Computed values

α-cristobalite SiO₂(101) surface with 4.9 single silanol groups per nm², band of the twist of SiH2 bonded to two O (one mode per cell) at the reacting site after the step O-SiH2I* + H2O → O-SiH2(OH)* + HI (earlier: SiH2I2 binds at O-H and loses I as HI), 1.6 nm² cell / PBEsol (remark: not checked against measurements; the product may have lower forms) / infrared intensity I⊥ (per cell, field perpendicular to the surface plane) 3.9 km/mol
adsorbate-free Si(001)-(2x1), band of the symmetric Si-C stretch of CH bonded to three Si (mixed with the Si-P stretch of PH2 bonded to Si; one mode per cell) at the reacting site after the step PH3(g) → PH2* + H* (at the two atoms of one dimer (bare Si and bare C)), 2.4 nm² cell / rev-vdW-DF2 (remark: not checked against measurements; the product may have lower forms; less sure, as it couples to atoms that were held) / infrared intensity I⊥ (per cell, field perpendicular to the surface plane) 4.6 km/mol